First-principles data

According to r2SCAN, quasi-harmonic to first order, tetragonal MgBeSi2As4 (space group I-4, No. 82) has a r²SCAN linear thermal expansion coefficient α_c at room temperature of 3.9 10⁻⁶/K.